Simulation summary

RhCl(CO)2 on Si-terminated RhSi(011) (MnP prototype, axes b < a < c) was studied in rev-vdW-DF2, where its d(Rh–Cl) in the adsorbate equals 2.63 Å.